Calculated properties

compound; symmetry; case; theory; remark; result
Ba2Ag2Cu2Se3S; Cm; -; HSE06; -; "mean distance from Se to its nearest neighbour 2.298 Å; mean distance from S to its nearest neighbour 2.176 Å"
KRhTe2; R-3m; -; HSE06; -; "calculated widest gap near the Fermi level 0.980 eV; calculated gap between filled and empty levels 0.980 eV"
Pd3In; Pm-3m; Cd substitutional on Pd, 1 out of 24; optB88-vdW; -; density of states within about 0.4 eV of the Fermi level 0.643 states/eV per atom
Au3Cu; Pm-3m; Hf substituting for Au, 16.7% Hf; r²SCAN; -; density of states within about 0.4 eV of the Fermi level 0.517 states/eV per atom
Co2Ga2Sn; P-3m1; (0001) surface, 14.6 Å slab; HSE06; doubtful: it includes the strain energy of another functional's geometry; surface energy 1.6 J/m2
ZrCrGe; P-62m; (10-10) surface, 17.5 Å slab; r²SCAN; -; "density of states within about 0.2 eV of the Fermi level 0.535 states/eV per atom; spin polarisation near the Fermi level -11.54 %; largest spin moment on one atom 3.303 μB"
Ca3CuIn3Si2; P-62m; (10-10) surface, 12.5 Å slab; r²SCAN; -; surface energy 0.9 J/m2
Sc4FeBi; C2/c; (001) surface, 5.2 Å slab; r²SCAN+SOC; -; work function 3.1 eV